| Formula | Space group | System | Method | Remark | Result |
|---|---|---|---|---|---|
| AlBNAs | R3m | -3% biaxial strain in the (11-20) plane | PET-OMAD-S (machine-learned potential) | - | total energy per atom referenced to zero strain 24.08 meV per atom; mean in-plane stress σ_∥ (positive = tensile) -10.97 GPa |
| Ti2ZrVGe2 | P-4m2 | (001) in-plane biaxial strain of -1% | PET-OMat-S (machine-learned potential) | - | total energy per atom referenced to zero strain 2.500 meV per atom; mean in-plane stress σ_∥ (positive = tensile) -2.389 GPa |
| Ag2HgGeS2Te2 | C2 | -4.5% uniaxial strain along [010], other dimensions held | DFT (r2SCAN) | - | total energy per atom referenced to zero strain 9.335 meV per atom; uniaxial normal stress (compression negative) -2.460 GPa |
| fluorite CaF2 | - | uniaxial strain ε = -1% along [110] | WC | - | total energy per atom referenced to zero strain 0.418 meV per atom; uniaxial normal stress (compression negative) -0.991 GPa |
| Ge2Sn3 | R3m | (0001) in-plane biaxial strain of +1.5% | DFT (r2SCAN) | - | total energy per atom referenced to zero strain 4.710 meV per atom; mean in-plane stress σ_∥ (positive = tensile) 1.630 GPa |
| LaIBr2 | Cmc21 | uniaxial strain ε = +2% along [100] | r²SCAN+D3(BJ) | - | total energy per atom referenced to zero strain 1.995 meV per atom; uniaxial normal stress (compression negative) 0.916 GPa |
| InAlN2 | P3m1 | (11-20) in-plane biaxial strain of -1% | DFT (r2SCAN) | - | total energy per atom referenced to zero strain 2.843 meV per atom; mean in-plane stress σ_∥ (positive = tensile) -3.327 GPa |
| Cu3AsS4 | P-43m | uniaxial strain ε = -1% along [110] | HISS | - | total energy per atom referenced to zero strain 0.556 meV per atom; uniaxial normal stress (compression negative) -0.977 GPa |
| InAl4P4As | R3m | uniaxial strain ε = +1% along [1-100] | DFT (r2SCAN) | - | total energy per atom referenced to zero strain 0.831 meV per atom; uniaxial normal stress (compression negative) 1.216 GPa |
| η-AuSn4 | Ccce | uniaxial strain ε = +3% along [100] | hybrid DFT (HSE06) | doubtful | total energy per atom referenced to zero strain 4.629 meV per atom |
| 10H-ZnS | P63mc | (11-20) in-plane biaxial strain of -1.5% | Stillinger-Weber (force field) | - | total energy per atom referenced to zero strain 2.922 meV per atom; mean in-plane stress σ_∥ (positive = tensile) -1.698 GPa |
| montroydite (HgO) | - | (001) in-plane biaxial strain of +1% | PBEsol+D3(BJ) | doubtful: it relaxed to a cell whose proportions differ from the given one's by over 8% | total energy per atom referenced to zero strain 0.870 meV per atom; mean in-plane stress σ_∥ (positive = tensile) 0.973 GPa |
| BaYCuS3 | Cmcm | +3.38% shear strain between [001] and [010] | DFT (r2SCAN) | - | total energy per atom referenced to zero strain 1.061 meV per atom; stress in shear 0.448 GPa |
| In2Al5As6Sb | R3m | (0001) in-plane biaxial strain of -2.25% | r²SCAN+D3(BJ) | - | total energy per atom referenced to zero strain 11.57 meV per atom; mean in-plane stress σ_∥ (positive = tensile) -3.241 GPa |
| In2Ga3NAs4 | R3m | +2% biaxial strain in the (0001) plane | DFT (PBEsol) | - | total energy per atom referenced to zero strain 7.713 meV per atom; mean in-plane stress σ_∥ (positive = tensile) 2.682 GPa |
| rock-salt GaN | Fm-3m | (111) in-plane biaxial strain of -2% | PET-OMat-S+D3(BJ) (machine-learned potential) | - | total energy per atom referenced to zero strain 13.26 meV per atom; mean in-plane stress σ_∥ (positive = tensile) -11.44 GPa |
| CdGaSbTe | R3m | +2.25% biaxial strain in the (0001) plane, other dimensions held | DFT (LDA) | - | total energy per atom referenced to zero strain 10.35 meV per atom; mean in-plane stress σ_∥ (positive = tensile) 2.306 GPa |
| Mg2Si | Fm-3m | uniaxial strain ε = -3.6% along [001] | DFT (PBEsol) | - | total energy per atom referenced to zero strain 9.823 meV per atom; uniaxial normal stress (compression negative) -4.145 GPa |
| MgO2 | Pa-3 | -3% biaxial (001) strain at constant perpendicular cell length | PET-OMat-S (machine-learned potential) | - | total energy per atom referenced to zero strain 16.50 meV per atom; mean in-plane stress σ_∥ (positive = tensile) -10.05 GPa |
| tetragonal SrHfO3 | - | (110) in-plane biaxial strain of -0.75% | DFT (r2SCAN) | - | total energy per atom referenced to zero strain 1.955 meV per atom; mean in-plane stress σ_∥ (positive = tensile) -3.095 GPa |
| cubic double perovskite Ba2ZnWO6 | - | +3.6% biaxial (110) strain at constant perpendicular cell length | PET-OMAD-S (machine-learned potential) | - | total energy per atom referenced to zero strain 30.59 meV per atom; mean in-plane stress σ_∥ (positive = tensile) 9.308 GPa |
| Li2NaTaS4 | P-42m | +4.5% biaxial strain in the (001) plane | DFT (r2SCAN) | - | total energy per atom referenced to zero strain 10.93 meV per atom; mean in-plane stress σ_∥ (positive = tensile) 1.116 GPa |
| Mg2Cd2HgTe5 | Imm2 | +1.6% biaxial strain in the (100) plane, other dimensions held | DFT (r2SCAN) | - | total energy per atom referenced to zero strain 4.778 meV per atom; mean in-plane stress σ_∥ (positive = tensile) 1.328 GPa |
| Cu2ZnHfS4 | I-42m | +1.6% biaxial (001) strain at constant perpendicular cell length | PET-MAD-S 1.6+D3(BJ) (machine-learned potential) | - | total energy per atom referenced to zero strain 5.501 meV per atom; mean in-plane stress σ_∥ (positive = tensile) 2.744 GPa |